Computed values

Formula  Case  Functional  Remark  Result
amorphous Si3N4 with 4.3×10¹⁴ cm⁻² NH2 and 4.3×10¹⁴ cm⁻² NH  H2 adsorbed on a full inhibitor layer of 1,2,4-triazole (bound by triazole + NH2* → C2H2N3* + NH3; 3.4 per nm²), 1.16 nm² cell, gas at 10 Pa  transition-state theory on r2SCAN+rVV10  this method missed its lab check on layers' densities and losses; one patch of a glass that a learned potential made; the slab has a lower form  log10 of the equilibrium fractional coverage by the intact molecule, ignoring reactions (250 °C) -8.2
bare Co(0001) slab  bis(ethylcyclopentadienyl)ruthenium adsorbed on a full inhibitor layer of butanethiol (bound by BuSH → C4H9S* + ½ H2; 6.1 per nm²), 1.47 nm² cell, gas at 10 Pa  transition-state theory on r2SCAN+rVV10  not checked against measurements; with estimated vibrations  log10 of the equilibrium fractional coverage by the intact molecule, ignoring reactions (250 °C) -10.4
bare TiN(100) slab  MoO2Cl2 adsorbed on a full inhibitor layer of trimethoxy(phenyl)silane (bound by SiPh(OMe)3 → SiC8H11O2* + CH3O*; 1.1 per nm²), less one molecule per cell,, 1.78 nm² cell, gas at 10 Pa  transition-state theory on rev-vdW-DF2//r2SCAN+rVV10  not checked against measurements; with estimated vibrations  log10 of the equilibrium fractional coverage by the intact molecule, ignoring reactions (400 °C) 0.0
a-SiO2 (4.1 OH/nm²)  (cyclopentadienyl)tris(dimethylamido)hafnium adsorbed on a full inhibitor layer of trimethoxy(phenyl)silane (bound by SiPh(OMe)3 + H* → SiC8H11O2* + CH4O; 2.1 per nm²), 1.45 nm² cell, gas at 10 Pa  transition-state theory on ωB97M-V//r2SCAN+rVV10  not checked against measurements; one patch of a glass that a learned potential made; the slab has a lower form; with estimated vibrations  log10 of the equilibrium fractional coverage by the intact molecule, ignoring reactions (250 °C) -7.7
p(2×2) asymmetric-dimer structure of clean Ge(100)  SiH3Cl adsorbed, 1.28 nm² cell, gas at 10 Pa  transition-state theory on rev-vdW-DF2//r2SCAN+rVV10  this method missed its lab check on desorption  log10 of the equilibrium fractional coverage by the intact molecule, ignoring reactions (250 °C) -7.9
Si(110) slab with one H adsorbed on each Si atom of the top layer  MoO2Cl2 adsorbed, 1.25 nm² cell, gas at 10 Pa  transition-state theory on rev-vdW-DF2//r2SCAN+rVV10  not checked against measurements  log10 of the equilibrium fractional coverage by the intact molecule, ignoring reactions (250 °C) -10.0
a-HfO2 (6.7 OH/nm²)  FC6H4NH2 adsorbed, 1.19 nm² cell, gas at 10 Pa  transition-state theory on ωB97M-V//r2SCAN+rVV10  not checked against measurements; one patch of a glass that a learned potential made  log10 of the equilibrium fractional coverage by the intact molecule, ignoring reactions (250 °C) -0.8
bare Ru(0001) slab  (cyclopentadienyl)tris(dimethylamido)hafnium adsorbed on a full inhibitor layer of butylamine (bound by BuNH2 → C4H10N* + ½ H2; 2.5 per nm²), 1.57 nm² cell, gas at 10 Pa  transition-state theory on optB88-vdW//r2SCAN+rVV10  not checked against measurements; with estimated vibrations  log10 of the equilibrium fractional coverage by the intact molecule, ignoring reactions (250 °C) -5.6
a-Al2O3 (7.2 OH/nm²)  tricarbonyl(cycloheptatriene)molybdenum adsorbed on a full inhibitor layer of ethanol (bound by EtOH + OH* → C2H5O* + H2O; 5.4 per nm²), less one molecule per cell,, 1.11 nm² cell, gas at 10 Pa  transition-state theory on HSE06-D3(BJ)//r2SCAN+rVV10  not checked against measurements; one patch of a glass that a learned potential made; the slab has a lower form; with estimated vibrations  log10 of the equilibrium fractional coverage by the intact molecule, ignoring reactions (250 °C) -6.4
OH-functionalized 4H-SiC(0001) with one group on each top-layer Si atom  aniline adsorbed, 0.98 nm² cell, gas at 10 Pa  transition-state theory on optB88-vdW//r2SCAN+rVV10  not checked against measurements; on the hexagonally stacked one of this polytype's two terraces  log10 of the equilibrium fractional coverage by the intact molecule, ignoring reactions (250 °C) -6.5
bare Mo(110) slab  bis(ethylbenzene)molybdenum adsorbed on a full inhibitor layer of butylphosphonic acid (bound by BuPO3H2 → PC4H10O3* + ½ H2; 5.9 per nm²), 1.54 nm² cell, gas at 10 Pa  transition-state theory on rev-vdW-DF2//r2SCAN+rVV10  not checked against measurements; with estimated vibrations  log10 of the equilibrium fractional coverage by the intact molecule, ignoring reactions (250 °C) -11.2
AlN(0001) with 3/4 ML NH2 and 1/4 ML NH3 on the top-layer Al atoms  MoO2Cl2 adsorbed, 1.00 nm² cell, gas at 10 Pa  transition-state theory on rev-vdW-DF2//r2SCAN+rVV10  not checked against measurements; includes a surface proton's move; the polar slab has an unscreened field  log10 of the equilibrium fractional coverage by the intact molecule, ignoring reactions (250 °C) -9.7
bare Cu(111)  dichlorobis(cyclopentadienyl)hafnium adsorbed on a full inhibitor layer of butanethiol (bound by BuSH → C4H9S* + ½ H2; 6.1 per nm²), less one molecule per cell,, 1.48 nm² cell, gas at 10 Pa  transition-state theory on rev-vdW-DF2//r2SCAN+rVV10  not checked against measurements; with estimated vibrations  log10 of the equilibrium fractional coverage by the intact molecule, ignoring reactions (250 °C) -9.5
bare W(110) slab  MoF6 adsorbed on a full inhibitor layer of acetylacetone (enol) (bound by Hacac → C5H7O2* + ½ H2; 2.7 per nm²), less one molecule per cell,, 1.48 nm² cell, gas at 10 Pa  transition-state theory on optB88-vdW//r2SCAN+rVV10  not checked against measurements; with estimated vibrations  log10 of the equilibrium fractional coverage by the intact molecule, ignoring reactions (400 °C) 0.0
OH-terminated wz-CoO(0001), 5.7 bridge-bonded OH per nm², a model for cobalt's native oxide  tricarbonyl(trimethylenemethane)ruthenium adsorbed on a full inhibitor layer of acetic acid (bound by AcOH + OH* → C2H3O2* + H2O; 5.7 per nm²), less one molecule per cell,, 1.40 nm² cell, gas at 10 Pa  transition-state theory on HSE06-D3(BJ)//r2SCAN+rVV10  not checked against measurements; with estimated vibrations  log10 of the equilibrium fractional coverage by the intact molecule, ignoring reactions (250 °C) -7.9